Computed values

compound; symmetry; case; functional; remark; result
InMoO4; Cmmm, no. 65; -; GAM; -; magnetic moment 0.2 μB/atom
HgCd4SeTe4; P1, no. 1; -; LDA; doubtful: it includes the strain energy of another functional's geometry; formation energy -0.3 eV/atom
RhSr6Sb2(10-10) surface; P-62m, no. 189; t_film = 22.5 Å; MS-B86bl; doubtful: it includes the strain energy of another functional's geometry; surface energy 0.3 J/m2
Ir3Ba2O9; I23, no. 197; H_O (site 2 of 2), 1 in every 18 substituted; PBEsol; -; density of states within about 0.4 eV of the Fermi level 0.481 states/eV per atom
Al8Mo2W(100) surface; C2/m, no. 12; t_film = 9.0 Å; PBEsol+DMFT; -; "largest lasting moment of a d shell in the paramagnet 0.447 μB; largest instantaneous moment of a d shell 1.793 μB; mass enhancement of the quasiparticles 1.199"
Pd4Cr; -; slab model of the (001) surface, approximately 8 Å thick, with Ta on the outermost Cr sites; PBEsol; -; calculated band gap 0.0 eV
PdNiP; P4/nmm; -; PBEsol; -; formation energy -0.5 eV/atom
ordered Cd0.5Hg0.5S(100) surface; Pna2_1, no. 33; t_film = 10.8 Å; TASK; -; ionization potential 5.9 eV
alpha-Pd3Nb; -; Sn_Pd (site 1 of 2), 1 in every 27 substituted; SCAN+rVV10; -; density of states within about 0.4 eV of the Fermi level 0.469 states/eV per atom
Ga4Au2Sc3; C2/m, no. 12; -; PBEsol; without LO-TO splitting; highest zone-center phonon 248 cm-1
CuHfSc; I4mm, no. 107; Hf_Sc^0, simulation box of 27 atoms; r2SCAN; -; "mean outward shift of the defect site's first shell of neighbours -0.036 Å; largest shift of a host atom 0.117 Å"
InPd3Mg4; P4/mmm, no. 123; -; PET-OMat-S (machine-learned potential); doubtful: it relaxed to a cell whose proportions differ from the given one's by over 8%; "shear modulus (Hill average) 26.53 GPa; Young's modulus (Hill average) 71.25 GPa; elastic constant C11 113.0 GPa; elastic constant C12 46.18 GPa; elastic constant C13 70.87 GPa; elastic constant C33 80.42 GPa"